Computed values

Zr$_2$Co$_2$Al [Immm, #71], neutral boron at an interstitial site (B$_\text{i}$), 30-site supercell by HSE06 => density of states within about 0.4 eV of the Fermi level 0.501 states/eV per atom
La2RhAl4Ge2 [C2/m], neutral H interstitial, 36-atom cell by r2SCAN+SOC => density of states within about 0.4 eV of the Fermi level 0.369 states/eV per atom
Ta$_6$VRu [I4/mmm, #139] by r2SCAN => density of states within about 0.4 eV of the Fermi level 0.944 states/eV per atom
HfZr3S6 [C2/m], C substituting for S (site 2 of 2), 1 in 18 by HISS (remark: doubtful: the cells may differ in a second way, such as a distortion that only some of them made, so their differences needn't come from the stated change) => density of states within about 0.4 eV of the Fermi level 0.283 states/eV per atom